| compound | symmetry | case | method | remark | result |
|---|---|---|---|---|---|
| YGaO3 | R-3c | - | SCAN+rVV10 | - | volume 10.9 Å³/atom |
| Al2Sr3Ge4 | C2/m | aluminum-site mercury (Hg_{Al}), substitution level 1/6 | HSE06 hybrid DFT | - | calculated gap between filled and empty levels 0.000 eV |
| Ru5Nb3Ti2 | - | slab cut parallel to the (100) plane, thickness ≈ 13 Å, indexed as {211} in the underlying cubic cell | HISS | - | density of states within about 0.2 eV of the Fermi level 0.508 states/eV per atom |
| AlFe2MnNb2 | Cmcm | - | rev-vdW-DF2 | doubtful: it includes the strain energy of another functional's geometry | energy of mixing from Nb2Mn3Al and Nb2Fe3Al in the P63/mmc structure -13.49 meV/atom |